Calculated properties

LiC [F-43m] was studied in WC (remark: doubtful: it includes the strain energy of another functional's geometry), where its energy difference ΔE with respect to the Immm phase equals 2516 meV/atom.